Calculated properties

| Formula | Space group | Case | Functional | Remark | Isotropic hyperfine interaction constant A_iso for ⁸⁷Sr [MHz] | Axial hyperfine constant b(⁸⁷Sr) (with A∥ = a + 2b) [MHz] |
|---|---|---|---|---|---|---|
| HfO2 | Pca2_1 | vacancy–Sr complex (Va_O–Sr_Hf), charge +1, spin 1/2, on the O site with 3 Hf at a mean 2.10 Å, about C1 symmetry, nucleus: Sr with 7 O at 2.30 to 2.72 Å, part of the defect, 2.67 Å from the atom with the most spin | DD-PBE0 on HSE06 geometries | this charge is never the stable one; the electron may be partly the host's own; the isotropic part lacks core polarization | -1.54 | -1.63 |